Calculated properties

BuNH2 adsorbed on hydroxylated α-Al2O3(0001), with 15.3 bridging OH per nm², molecularly adsorbed at 0.73 per nm²; r2SCAN+rVV10; net QTAIM charge of the adsorbate: 0.02 e; adsorption-induced vacuum level shift: -0.20 eV